Computed values

CdHg3Se4 in Cm
functional: r2SCAN
density: 7.270 g/cm³
mean distance to the nearest neighbour: 2.668 Å
lattice constant a: 16.14 Å
lattice constant b: 4.368 Å
lattice constant c: 7.549 Å
β of the conventional cell: 117.9 °

Ta2As3P in P1
functional: r2SCAN
density: 9.784 g/cm³
mean distance to the nearest neighbour: 2.540 Å
mean distance from P to its nearest neighbour: 2.343 Å
mean distance from As to its nearest neighbour: 2.576 Å

Mg6RuIn2 in P-62m
functional: r2SCAN
density: 4.216 g/cm³
mean distance to the nearest neighbour: 2.815 Å
lattice constant a: 8.121 Å
lattice constant c: 3.286 Å
mean distance from the Ru site to its 11 nearest neighbours: 2.829 Å

Sc4FeRu3 in Im-3m
functional: PBEsol
density: 7.107 g/cm³
mean distance to the nearest neighbour: 2.734 Å
lattice constant a: 6.315 Å
mean distance from Fe to its 8 nearest neighbours: 2.734 Å
mean distance from Ru to its 8 nearest neighbours: 2.734 Å

Hg2CuAs2O8 in P-1, triclinic
functional: HSE06
density: 6.206 g/cm³
lattice constant a: 5.085 Å
lattice constant b: 5.522 Å

CsC8 in P6/mmm
functional: r2SCAN
density: 2.958 g/cm³
mean distance to the nearest neighbour: 1.641 Å
lattice constant a: 4.949 Å
lattice constant c: 6.061 Å
mean distance from the Cs site to its 12 nearest neighbours: 3.350 Å

AlCoMn in P4/nmm, tetragonal
functional: PBEsol
density: 6.932 g/cm³
mean distance to the nearest neighbour: 2.399 Å
lattice constant a: 2.764 Å
lattice constant c: 8.833 Å
mean distance from the Co site to its 8 nearest neighbours: 2.432 Å

ZrSnPt6 in Fm-3m
functional: r2SCAN
density: 17.54 g/cm³
mean distance to the nearest neighbour: 2.848 Å
lattice constant a: 8.056 Å
mean distance from Zr to its 12 nearest neighbours: 2.848 Å
mean distance from Sn to its 12 nearest neighbours: 2.848 Å